First-principles data

1. NbMnIn in P63/mmc: DFT (PBEsol) (remark: doubtful) degree of spin polarisation around EF -10.11 %
2. ErZrBi in #129: DFT (PBEsol) degree of spin polarisation around EF -77.42 %, largest on-site spin moment 2.432 μ_B
3. YbMnIn5 in #123: LAK (remark: doubtful) degree of spin polarisation around EF -14.47 %
4. Eu4Sb2O in #139, +2.4% biaxial strain parallel to (001): r2SCAN meta-GGA degree of spin polarisation around EF 98.64 %, largest on-site spin moment 6.579 μ_B
5. NaLiCuF6 in #163: r2SCAN meta-GGA degree of spin polarisation around EF 98.04 %, largest on-site spin moment 0.591 μ_B
6. CaVMnP2 in #119: DFT (PBEsol) (remark: doubtful) degree of spin polarisation around EF -12.82 %
7. NbMo2Se4Te2 in #187: r2SCAN+D3(BJ) degree of spin polarisation around EF 5.50 %, largest on-site spin moment 0.382 μ_B
8. Magnéli phase V9O17, +0.75% biaxial strain parallel to (001): DFT-LDA degree of spin polarisation around EF 67.18 %
9. Fe2Rh3Pt2Ni in #25, using the Fe2Co3Pt2Ni cell parameters: r2SCAN-L degree of spin polarisation around EF -3.05 %, largest on-site spin moment 2.805 μ_B
10. V3NiN in Pm-3m, on the lattice of V3PtN: HSE06 hybrid DFT degree of spin polarisation around EF 17.81 %, largest on-site spin moment 0.845 μ_B
11. La2Ni3MnPb4 in P-4m2: AM05 (remark: not the ground state; doubtful) degree of spin polarisation around EF -6.31 %
12. NaReF6 in Fm-3m: DFT (PBEsol) degree of spin polarisation around EF 100 %, Hill-averaged shear modulus GH 9.06 GPa, E_Hill 24.14 GPa, single-crystal elastic constant C11 59.80 GPa, single-crystal elastic constant C12 5.89 GPa, single-crystal elastic constant C44 3.44 GPa
13. Y2Co6Al3B in #187: MVS (remark: doubtful) degree of spin polarisation around EF -53.00 %, largest on-site spin moment 0.856 μ_B
14. MoS2 in #205, external pressure of 2 GPa: HSE06 hybrid DFT (remark: doubtful) degree of spin polarisation around EF -23.40 %
15. TaTiV2Pd12 in #139: DFT (PBEsol) (remark: doubtful: the average over energy may be far from the value at the Fermi level itself, and can even change the other way) degree of spin polarisation around EF 75.26 %
16. MnOs6Al5 in #65: DFT (PBEsol) (remark: doubtful) degree of spin polarisation around EF 4.97 %, largest on-site spin moment 2.309 μ_B